Calculated properties

r2SCAN+rVV10 predicts that I adatom on free-standing monolayer h-BN (remark: the conduction band edge is a weakly bound state; such values missed their lab check) has a (+/0) charge transition level below the CBM of 6.10 eV and a (0/-) charge transition level below the CBM of 2.95 eV.